EuBi10HfGe12Te36 [C2]
functional: HSE
theoretical band gap: 1.06 eV

BiB3S6 [Pa-3]
functional: HSE
theoretical band gap: 2.14 eV

SrBiCuS3 [Cmcm]
functional: HSE
theoretical band gap: 2.35 eV

Bi3HfTiTa11O36 [P1]
functional: r²SCANh
theoretical band gap: 3.86 eV

graphite fluoride (CF) [P-3m1]
functional: HSE
theoretical band gap: 4.69 eV
observed: CF (fluorographene): optical gap 3.8 eV (298 K, sheets dispersed in acetone, band-to-band emission peak, photoluminescence)

Sc6Ta2C7 [Fm-3m]
functional: r²SCAN
theoretical band gap: 0.00 eV

SrC2-II [C2/c]
functional: HSE
theoretical band gap: 3.41 eV

PbS3 [P-421m]
functional: HSE
theoretical band gap: 1.14 eV

LiAlSiTe4 [I-4]
functional: HSE
theoretical band gap: 2.11 eV

ZnIn2SnN4 [Pmn21]
functional: HSE
theoretical band gap: 1.01 eV

paralstonite BaCa(CO3)2
functional: HSE
theoretical band gap: 6.10 eV

WP6O9 [P63/mmc]
functional: HSE
theoretical band gap: 2.93 eV